Calculated properties

Task: estimate the DFT-r2SCAN result for a two-dimensional crystal of NaAlI4.
Answer: ionization potential (IP) 6.1 eV

Task: estimate the HSE06+SOC result for a two-dimensional crystal of HfSSe (remark: doubtful).
Answer: ionization potential (IP) 6.2 eV

Task: estimate the DFT-PBEsol result for a sheet of As2Se3.
Answer: ionization potential (IP) 5.4 eV

Task: estimate the HSE06@PBE result for a sheet of Zn2NBr (-2% biaxial strain in its plane) (remark: doubtful).
Answer: ionization potential (IP) 5.0 eV

Task: estimate the DFT-HSE06 result for a two-dimensional crystal of BiSbSe3 (remark: doubtful).
Answer: ionization potential (IP) 6.0 eV

Task: estimate the revPBE result for a two-dimensional crystal of CrFeBr6 (under an in-plane biaxial strain of -0.8%) (remark: not the ground state).
Answer: ionization potential (IP) 6.2 eV

Task: estimate the DFT-HSE06 result for a sheet of Ge2SSe (remark: doubtful: the step to a band edge, which was taken from another method's bands, may not hold here).
Answer: ionization potential (IP) 4.5 eV

Task: estimate the rev-vdW-DF2 result for a two-dimensional crystal of SnSSe (under an in-plane biaxial strain of -1.2%) (remark: doubtful).
Answer: ionization potential (IP) 6.1 eV

Task: estimate the DFT (LDA) result for a sheet of Sn2Ge2S3Te (remark: doubtful).
Answer: ionization potential (IP) 4.8 eV

Q: What does DFT-PBEsol give for a sheet of ScSbTe3?
A: The ionization potential (IP) is 5.2 eV.

Q: What does DFT-PBE give for a two-dimensional crystal of CoCl2?
A: The ionization potential (IP) is 6.3 eV.

Q: What does DFT-PBEsol give for a two-dimensional crystal of ScGe2SbSe5 (under an in-plane biaxial strain of +3%) (remark: doubtful)?
A: The ionization potential (IP) is 5.2 eV.

Q: What does DFT-PBE give for a sheet of HfSnSeS3 (+0.8% uniaxial strain in its plane, at right angles to a shortest lattice vector)?
A: The ionization potential (IP) is 6.5 eV.

Task: estimate the LAK result for a two-dimensional crystal of GeSSe (under an in-plane biaxial strain of -1.5%) (remark: doubtful).
Answer: ionization potential (IP) 6.3 eV

Q: What does revPBE give for a two-dimensional crystal of BiSb3Se6 (under an in-plane biaxial strain of +2.25%)?
A: The ionization potential (IP) is 5.5 eV.

Task: estimate the DFT-HSE06 result for a two-dimensional crystal of GeSb2SeTe3 (-1% uniaxial strain along the shortest lattice vector) (remark: doubtful: the k-points may have missed a band edge, or a crossing of bands).
Answer: ionization potential (IP) 5.1 eV

Q: What does DFT (LDA) give for a two-dimensional crystal of Ge4P2BrCl (uniaxial strain εyy = +6%, y in-plane and ⊥ shortest lattice vector) (remark: doubtful)?
A: The ionization potential (IP) is 5.6 eV.

Q: What does HSE06@PBE give for a two-dimensional crystal of HfSe2 (under an in-plane biaxial strain of -0.8%)?
A: The ionization potential (IP) is 5.8 eV.

Q: What does DFT (LDA) give for a two-dimensional crystal of TiS2 (with the lattice vectors of HfS2)?
A: The ionization potential (IP) is 6.3 eV.

Q: What does DFT-PBEsol give for a sheet of BiGe2SbS5 (remark: doubtful)?
A: The ionization potential (IP) is 5.6 eV.

Q: What does DFT-HSE06 give for a two-dimensional crystal of GeBi2S2Te2 (remark: doubtful)?
A: The ionization potential (IP) is 5.9 eV.

Task: estimate the DFT-PBEsol result for a two-dimensional crystal of ordered AlSe0.5S0.5 (with the lattice vectors of Ga2SeS).
Answer: ionization potential (IP) 6.0 eV

Task: estimate the DFT-r2SCAN result for a sheet of WSe2.
Answer: ionization potential (IP) 5.3 eV

Task: estimate the DFT (LDA) result for a two-dimensional crystal of MoSe2.
Answer: ionization potential (IP) 5.6 eV